| Compound | Space group | Case | Theory | Remark | Result | measured |
|---|---|---|---|---|---|---|
| IrLa6O12 (0001) | R-3 | - | DFT-r2SCAN | - | surface energy 0.72 J/m² | - |
| STe7 (02-21) | P3_221 | - | r2SCAN+rVV10 | - | surface energy 0.25 J/m² | - |
| AgLiPb | P6_3/mmc | - | DFT-r2SCAN | - | density 8.36 g/cm³; energy above competing phases 60 meV/atom; cohesive energy 2.57 eV/atom; states at Fermi level 0.28 per eV per atom | - |
| GaV(BO3)2 | R-3 | - | DFT-r2SCAN | - | shear modulus 108 GPa; Young's modulus 277 GPa | - |
| Li2In3Ge3 | P63cm | (10-10) surface | DFT-PBEsol | - | work function 4.35 eV | - |
| Br3OTa | P4_2/mnm | - | DD-RSH-CAM with spin-orbit coupling | - | theoretical excess of the least direct gap over the band gap by DD-RSH-CAM 0.00 eV | - |
| Al3C3Lu2N (0001) | P6_3/mmc | - | DFT-r2SCAN | may be polar | surface energy 2.01 J/m² | - |
| rock-salt TiC | Fm-3m | - | DFT-r2SCAN | - | shear modulus 193 GPa; Young's modulus 466 GPa | shear modulus = 186 GPa (face centered cubic), Young's modulus = 430 GPa (298 K) |
| Ag2Cr3Hf4Si3O24 | Pnc2 | - | DFT-r2SCAN | - | energy of formation -2.60 eV per atom | - |
| ordered PbAs0.25P0.75 | P-1 | - | r2SCAN's bands fitted to HSE06's (with spin-orbit coupling) | - | band gap of the bands used, in HSE06 with spin-orbit coupling 0.82 eV | - |
| As5K2LiSi4Te2 | Cmc2_1 | - | DFT (LDA) | - | shear modulus 17 GPa; Young's modulus 44 GPa | - |
| BeGeN2 | Pmc2_1 | temperature: 300, grain: 20 | Boltzmann equation in PET-MAD, on a structure that the potential relaxed and DFT didn't | - | share of the lattice thermal conductivity that is tunnelling between modes at 300 K by the Boltzmann equation in a learned potential 0.10 %; share of the heat-carrying phonons' scattering that is by four-phonon collisions at 300 K by the Boltzmann equation in a learned potential 1.4 %; free path beyond which half of the heat is carried at 300 K by the Boltzmann equation in a learned potential 181.6 nm; lattice thermal conductivity along a at 300 K by the Boltzmann equation in a learned potential 130.79 W/(m K); lattice thermal conductivity along b at 300 K by the Boltzmann equation in a learned potential 64.82 W/(m K); lattice thermal conductivity along c at 300 K by the Boltzmann equation in a learned potential 62.92 W/(m K) | - |
| Zr2(BO4)(PO4) | I-4m2 | temperature: 300 | Boltzmann equation in r2SCAN | - | mean lattice thermal conductivity at 300 K by the Boltzmann equation in r2SCAN 16.74 W/(m K); lattice thermal conductivity in r2SCAN at 300 K in the worst direction 15.6 W/(m K); ratio of the best direction's lattice thermal conductivity to the worst's at 300 K by the Boltzmann equation in r2SCAN 1.23; mean width of the phonons, as a share of their frequency, at 300 K by the Boltzmann equation in r2SCAN 1.10 %; share of the lattice thermal conductivity that is tunnelling between modes at 300 K by the Boltzmann equation in r2SCAN 3.00 % | - |
| O4ScTa | I-4m2 | - | a fit to the RPA's screening (on r2SCAN's bands) | - | inverse range of the screening 1.37 Å⁻¹ | - |
| Cu3LiS8 | R-3 | - | r2SCAN, for the best-conducting or the mean polarisation | - | energy of the lowest plasmon for the best-conducting or the mean polarisation 1.96 eV | - |
| OF | C2 | - | the Bethe-Salpeter equation for an X-ray absorption spectrum (on r2SCAN's bands) | - | cross-section at the first peak of the O K edge by the Bethe-Salpeter equation 7.08 Mb | - |
| Lu2Ge3O9 | P213 | compare: mixture | DFT-PBEsol | - | volume in PBEsol 15.19 Å³ per atom; formation energy in PBEsol -2.391 eV per atom | - |
| K2SnSi3O9·H2O (001) | P2_1/c | - | DFT-r2SCAN | - | ionization potential 5.81 eV | - |
| LiInSi | P63mc | (10-10) surface | r2SCAN+rVV10 | - | work function 3.02 eV | - |
| HfNOSe2Ta | P2_1 | - | HSE06, on the structure from r2SCAN+rVV10, of the electrons alone, at long wavelengths | - | birefringence in HSE06 0.173; refractive index in HSE06 3.053 | - |
| Ga2InRu | P4_2/mnm | - | r2SCAN+rVV10 | - | density 7.90 g/cm³; energy above competing phases 61 meV/atom; cohesive energy 4.13 eV/atom; states at Fermi level 0.06 per eV per atom | - |
| tetragonal perovskite O3PbV | - | - | r2SCAN+U | - | bulk modulus 65 GPa | - |
| Nb2NiO6 (100) | P4_2/mnm | - | r2SCAN+U | - | surface energy 1.09 J/m² | - |
| Al2C2Ca | P-3m1 | - | r2SCAN with the gap of HSE06, with independent particles | - | film's extinction coefficient k at 193 nm 1.40; film's refractive index n at 193 nm 2.76 | - |